Computed values

Task: estimate the DFT (r2SCAN) result for Co₂NiSi₂ (Pmma, no. 51).
Answer: magnetization M 0.10 μB per atom

Task: estimate the r2SCAN+rVV10 result for Tl2Cr2SnSe6 (C2/m).
Answer: magnetization M 0.00 μB per atom

Q: What does DFT (r2SCAN) give for SrLa₂Mg (P4mm, no. 99)?
A: The magnetization M is 0.14 μB per atom.

Task: estimate the DFT (r2SCAN) result for Ba₂PuOsO₆ (Fm3̄m, no. 225).
Answer: magnetization M 0.00 μB per atom

Task: estimate the DFT (r2SCAN) result for Li₂MnPoO₆ (Pnn2, no. 34).
Answer: magnetization M 0.00 μB per atom

Q: What does DFT (r2SCAN) give for La₅Sc₄ (I4/mmm, no. 139)?
A: The magnetization M is 0.34 μB per atom.

Q: What does r2SCAN+U+rVV10 give for C₄H₁₇MnN₃O₁₀S (P1̄, no. 2)?
A: The magnetization M is 0.14 μB per atom.

Q: What does DFT (r2SCAN) give for YMn₆Al₆ (Imm2, no. 44)?
A: The magnetization M is 0.00 μB per atom.